Computed values

formula & symmetry & system & functional & remark & result \\
\hline
α-cristobalite SiO2(101) with 4.9 single silanols per nm² & - & band of the O-H stretch of hydrogen-bonded OH bonded to Si (2 modes per cell) at the reacting site before the step B-O-H* + HfCl4 → B-O-HfCl3* + HCl (earlier: BCl3 binds at O-H and loses Cl as HCl, then H2O replaces the grafted group's Cl with OH, releasing HCl (twice)), 1.6 nm² cell & r²SCAN+rVV10 & not checked against measurements & infrared intensity (per cell, field normal to the surface) 150 km/mol \\
amorphous Al$_{2}$O$_{3}$ film with TaN(001) top and bottom electrodes and 4.8 × 10¹⁴ cm⁻² of extra oxygen & - & N atom (bonded to 4 Ta at 2.06 to 2.38 Å and 1 La at 2.48 Å; bonded to the added La; in the electrode's outer plane) at La on Ta's site (0.8 Å outside the electrode's outer plane) in a stack & LAK ΔSCF on r²SCAN geometries & atoms' shifts narrowly missed their lab check; one small model of the interface; the stack has a lower, rebuilt form; includes a wider rearrangement of the stack; atoms move off their sites & core-level N 1s binding energy (from the Fermi level, calibrated to one measured line) 396.92 eV; core-level N 1s binding-energy shift (relative to the mean line inside the electrode without the defect) -1.18 eV \\
AlH$_{2}$Cl adsorbed on the ZrAl$_{3}$(110) surface, D0₂₃ structure, Al-terminated & - & - & optB88-vdW//rev-vdW-DF2 & the same calculation in rev-vdW-DF2 missed its lab check on binding energies & harmonic free energy of adsorption at 10 Pa (200 °C) -0.80 eV; harmonic free energy of adsorption at 10 Pa (300 °C) -0.54 eV; harmonic free energy of adsorption at 10 Pa (400 °C) -0.29 eV \\
amorphous InGaZnO_x (In/Ga/Zn molar ratio 2/1/3) & - & O atom (bonded to 1 In and 3 Zn; 2.93 Å from the defect) at an O vacancy (charge 0; the missing O was bonded to 3 In and 1 Zn; nearest metals In at 1.9 Å, Zn at 2.3 Å, In at 2.4 Å, In at 2.5 Å and Zn at 2.8 Å) & r2SCAN & not checked against measurements; a learned potential made the glass; it may ionize in a larger cell; with the core hole its sign may differ & initial-state O 1s binding-energy shift (relative to its element's mean in the defect-free film) -0.25 eV; initial-state O 1s binding-energy shift (relative to the same atom without the defect) 0.27 eV \\
hafnium diboride & P6/mmm & Co substitutional on B (Co$_\text{B}$) & r2SCAN & not checked against measurements; may not be converged with the cell's size & solution energy (against bulk Co and bulk B) 2.84 eV \\
reaction Hf(CH3O)(MeCp)2(CH3)* → Hf(CH3O)(MeCp)2(CH2)* + H* on Si-terminated HfSi(210) (axes b < c < a) & - & - & rev-vdW-DF2 & this method puts whole depositions too far uphill & reaction energy (each species adsorbed separately) -0.36 eV \\
amorphous Ga-Zn oxide (Ga:Zn = 5:1) & - & Ga atom (bonded to 4 O; 3.08 Å from the defect) at an O vacancy (charge 0; the missing O was bonded to 2 Ga and 1 Zn; nearest metals Ga at 1.2 Å, Ga at 1.6 Å, Zn at 2.5 Å, Ga at 3.1 Å and Ga at 3.3 Å) & LAK on r²SCAN geometries & such values missed their lab check; a learned potential made the glass & quadrupole coupling C_Q of ⁷¹Ga -15.1 MHz \\
Ni2Al3 & P-3m1 & randomly placed interstitial O atoms, 12.0 per 100 lattice sites, begun near sites of Ni, with those atoms pushed between the sites instead & r²SCAN on PBEsol geometries & not fully relaxed & change in energy per interstitial (if begun instead on the site that a learned potential chose) 0.80 eV; change in energy per interstitial (if begun instead on the site that a DFT search chose) 0.58 eV \\
amorphous Ga-Zn oxide (Ga:Zn = 2:1) & - & O atom (bonded to 2 Ga and 2 Zn; 2.51 Å from the defect) at an O vacancy holding two H (charge 0; as two H on metals; the missing O was bonded to 2 Ga and 2 Zn; nearest metals Ga at 2.2 Å, Ga at 2.4 Å, Zn at 2.5 Å, Zn at 2.6 Å and Ga at 3.6 Å) & HSE06 on r²SCAN geometries & such values missed their lab check; a learned potential made the glass & quadrupole coupling C_Q of ¹⁷O -3.39 MHz \\
amorphous InGaZnO_x (In/Ga/Zn molar ratio 3/2/1) & - & O atom (bonded to 1 In and 2 Ga; 2.74 Å from the defect) at an O vacancy holding one H (charge +1; as H on metal; the missing O was bonded to 2 In and 2 Ga; nearest metals Ga at 1.8 Å, Ga at 2.1 Å, In at 2.5 Å, In at 2.6 Å and In at 3.6 Å) & r2SCAN & not checked against measurements; a learned potential made the glass; without the cell's charged background, about 0.2 eV higher per unit of positive charge; with the core hole its sign may differ & initial-state O 1s binding-energy shift (relative to its element's mean in the defect-free film) 0.09 eV; initial-state O 1s binding-energy shift (relative to the same atom without the defect) 0.13 eV \\
amorphous InGaZnO$_{4}$ surface with 6.9 OH groups per nm² & - & band of the C-C stretch of CH3 bonded to C (one mode per cell) at the reacting site after the step O-H* + ZnEt2 → O-ZnEt* + C2H6, 1.2 nm² cell & r²SCAN+rVV10 & not checked against measurements; one small patch, and a learned potential made the glass; noisy force constants; the product may have lower forms & infrared intensity (per cell, field normal to the surface) 0.0 km/mol \\
decomposition of surface-bound HCOOH to surface-bound HCOO and H on Mo(110) with 6.2 coadsorbed O atoms per nm² & - & 1.12 nm² cell & harmonic transition-state theory on optB88-vdW//rev-vdW-DF2 & the same calculation in rev-vdW-DF2 missed its lab check on clean surfaces' barriers; the barrier may be too high, as the path starts above the reactants' lowest state & log10 of the forward rate constant in s⁻¹ (200 °C) 9.7; log10 of the forward rate constant in s⁻¹ (300 °C) 10.6; log10 of the forward rate constant in s⁻¹ (400 °C) 11.2 \\